Rb3LiTi7O16 (P1) by r2SCAN shifted to the HSE06 gap → refractive index at long wavelengths 2.00, electronic permittivity 4.02, refractive index at 589 nm 2.06, birefringence at long wavelengths 0.178, birefringence at 589 nm 0.200, Abbe number 26
BiCl6Np (R-3, no. 148) by r2SCAN+rVV10 shifted to the HSE06 gap → refractive index at long wavelengths 2.00, electronic permittivity 3.99, refractive index at 589 nm 2.09, birefringence at long wavelengths 0.045, birefringence at 589 nm 0.068, Abbe number 12